{"formula": "Ba2Si(BF4)2F6", "sg": "C2/m", "xc": "r2SCAN meta-GGA", "mass density [g/cm³]": 4.03, "ΔE vs. competing phases [meV per atom]": 19, "crystal binding energy relative to isolated atoms [eV/atom]": 5.38}
{"formula": "Ba2GaSe3 (barium gallium selenide)", "sg": "P-1", "xc": "r2SCAN meta-GGA", "mass density [g/cm³]": 4.47, "ΔE vs. competing phases [meV per atom]": 41, "crystal binding energy relative to isolated atoms [eV/atom]": 4.20}
{"formula": "ScTiSbO6", "sg": "Pnc2", "xc": "r2SCAN+rVV10", "mass density [g/cm³]": 5.19, "ΔE vs. competing phases [meV per atom]": 10, "crystal binding energy relative to isolated atoms [eV/atom]": 6.09}
{"formula": "GeAs2Se5", "sg": "C2", "xc": "r2SCAN+rVV10", "mass density [g/cm³]": 4.87, "ΔE vs. competing phases [meV per atom]": 26, "crystal binding energy relative to isolated atoms [eV/atom]": 3.13}